Simulation summary

LDA gives Zn$_{8}$N$_{4}$H$_{3}$F in No. 21 (remark: doubtful: it includes the strain energy of another functional's geometry) an energy of mixing from Zn2NF and Zn2NH in the I41/amd structure of -8.945 meV/atom.

r2SCAN predicts that tetragonal zircon bismuth vanadate in No. 141 has a calculated widest gap near the Fermi level of 2.831 eV and a calculated gap between filled and empty levels of 2.831 eV.

PBEsol+SOC gives Sm$_{2}$CrMoO$_{8}$ in No. 119 (remark: doubtful: the cell and its end members may not have kept one structure) an energy of mixing from SmCrO4 and SmMoO4 in the I41/amd structure of -8.852 meV/atom.

PBEsol predicts that the (101) surface of ScZr2Ni2 in P4/mbm (10.4 Å film) has a surface energy of 1.92 J/m².

HSE06 predicts that a neutral Ta-on-Mo antisite (Ta$_\text{Mo}$) (next to 5 Ge and 4 Si) in TaMo$_{3}$Si$_{2}$Ge$_{6}$ in No. 6 (24-atom supercell) has a density of states within about 0.4 eV of the Fermi level of 0.214 states/eV per atom.

r2SCAN predicts that a neutral Br vacancy (23-fold site) in Sr7H12Br2 in P-6 (63-atom cell) has a net spin moment of the cell of 1 μB and a largest spin moment on one atom of 0.014 μB.

PBEsol+D3(BJ) gives the (010) ordered In$_{0.25}$Ga$_{0.25}$Al$_{0.5}$P$_{0.5}$Sb$_{0.5}$ surface in No. 8 (10.4 Å thin film) an ionization potential of 4.57 eV.

r2SCAN predicts that YSc$_{3}$Rh$_{4}$Te$_{4}$ in No. 215 has a volume of 21.2 Å³ per atom.

r2SCAN gives Cl incorporated on the O sublattice (Cl$_\text{O}$) (site 1 of 2) in Ba$_{2}$SrO$_{3}$ in No. 70 (1 out of 12) (remark: doubtful) a substitution energy of 2.13 eV.

PBEsol predicts that a neutral vacancy on the Al sublattice (V$_\text{Al}$) in CoPtNi$_{2}$Al$_{4}$ in No. 139 (relative to the pure elements, supercell of 32 atoms) has a defect formation energy of 2.23 eV.

PBEsol gives N incorporated on the Se sublattice (N$_\text{Se}$) in Sc$_{2}$CuSe in No. 11 (1 out of 8) (remark: doubtful: it relaxed to a cell whose proportions differ from the given one's by over 8%) a density of states within about 0.4 eV of the Fermi level of 0.679 states/eV per atom.

rev-vdW-DF2 gives a neutral Cu vacancy in PdCu3 in P63/mmc (24-atom cell, Pd-rich) (remark: doubtful: it includes the strain energy of another functional's geometry) a defect formation energy of 0.99 eV.